Calculated properties

Mg3Y3PdAuCu (P3); DFT (LDA); electronic density of states near the Fermi level (within about 0.4 eV) 0.774 states/eV per atom
ThSi2-type YSi2; hybrid DFT (HSE06); electronic density of states near the Fermi level (within about 0.4 eV) 0.355 states/eV per atom
Ca2RhN2 (I4/mmm); SevenNet-0 (machine-learned potential); elastic modulus C44 23.18 GPa; Poisson's ratio from the Hill-averaged bulk and shear moduli 0.287; longitudinal wave velocity of the polycrystalline aggregate 4.774 km/s; isotropic aggregate VS 2.608 km/s; elastic-constant Debye temperature TD 342.1 K
huntite CaMg3C4O12; hybrid DFT (HSE06); unit-cell edge length a 9.501 angstrom; lattice parameter c 7.842 angstrom; vs measured: a = 9.498, c = 7.816 Å (huntite, 299 K, X-ray diffraction)
tetragonal Ge1 Si7 Ta1 W3 (P4mm, #99); SCAN; electronic density of states near the Fermi level (within about 0.4 eV) 0.226 states/eV per atom
orthorhombic Ag1 In1 Se3 Sn1(010) (Cmcm, #63), 13.4 Å film; r²SCAN+rVV10; surface energy σ 0.31 J/m²
cubic Al1 In1 Sc1 Y1(110) (F-43m, #216), 12.5 Å film; rev-vdW-DF2; workfunction 3.93 eV
Cs3Li3Fe3AsS5 (P-1), close pair; r²SCAN+rVV10 (remark: doubtful: it includes the strain energy of another functional's geometry); pair interaction energy E_int (negative values indicate attraction) -0.495 eV
tetragonal In1 Pu1(110) (P4/mmm, #123), 11.0 Å film; DFT-PBEsol; average nearest-neighbor distance 3.086 angstrom; film thickness (nucleus to nucleus) 8.863 angstrom; closest atom–atom distance 3.042 angstrom
hexagonal Sc6 Si1 Sn2(10-10) (P-62m, #189), 13.3 Å film; hybrid DFT (HSE06); workfunction 3.60 eV
monoclinic Ca1 I6 Th1 (C2/m, #12), 2D sheet, 3 layers; HSE06+D3(BJ); CBM depth below vacuum 3.51 eV
monoclinic As2 Li1 O7 Sc1 (C2, #5), S atom occupying an O lattice site (site 1 of 4), 1 in 21; DFT (r2SCAN); unit-cell edge length a 7.014 angstrom; cell parameter along the b axis 8.500 angstrom; lattice parameter c 4.879 angstrom; mean distance between the dopant and its 2 nearest neighbours 2.184 angstrom; ΔV/V (per-atom volumes) 2.751 %